{"compound": "Nb2S3", "space_group": "Pnnm", "method": "r²SCAN+rVV10", "remark": "the magnetic order is undecided", "largest atomic magnetic moment [μ_B]": 0.40, "saturation magnetic polarisation J_s [T]": 0.00, "absolute value of the spin polarization at E_F [%]": 0.00, "FM stabilisation energy against the most favourable competing order [meV per magnetic atom]": -3.2}
{"compound": "Y5N4", "space_group": "R-3m", "method": "DFT-r2SCAN", "largest atomic magnetic moment [μ_B]": 0.23, "saturation magnetic polarisation J_s [T]": 0.00, "absolute value of the spin polarization at E_F [%]": 0.00}
{"compound": "SnVO3F", "space_group": "P2_1", "method": "r²SCAN+rVV10", "remark": "the magnetic order is undecided", "largest atomic magnetic moment [μ_B]": 1.67, "absolute value of the spin polarization at E_F [%]": 96}
{"compound": "Mo2Te3", "space_group": "P63/mcm", "method": "r²SCAN+rVV10", "largest atomic magnetic moment [μ_B]": 1.81, "saturation magnetic polarisation J_s [T]": 0.00, "absolute value of the spin polarization at E_F [%]": 0.00, "FM stabilisation energy against the most favourable competing order [meV per magnetic atom]": -75}
{"compound": "VCo2Ni6Si2", "space_group": "Immm", "method": "DFT-r2SCAN", "largest atomic magnetic moment [μ_B]": 1.49, "saturation magnetic polarisation J_s [T]": 0.00, "absolute value of the spin polarization at E_F [%]": 0.00}
{"compound": "CrSi3", "space_group": "C2/m", "method": "DFT-r2SCAN", "remark": "the magnetic order is undecided", "largest atomic magnetic moment [μ_B]": 0.56, "saturation magnetic polarisation J_s [T]": 0.01, "absolute value of the spin polarization at E_F [%]": 50, "FM stabilisation energy against the most favourable competing order [meV per magnetic atom]": 0.0}
{"compound": "Ba2ScCrN4", "space_group": "Cmcm", "method": "DFT-r2SCAN", "largest atomic magnetic moment [μ_B]": 0.26, "saturation magnetic polarisation J_s [T]": 0.08, "absolute value of the spin polarization at E_F [%]": 87}
{"compound": "LaCr3Sn", "space_group": "P2_1/m", "method": "DFT-r2SCAN", "largest atomic magnetic moment [μ_B]": 3.01, "saturation magnetic polarisation J_s [T]": 0.00, "absolute value of the spin polarization at E_F [%]": 0.00}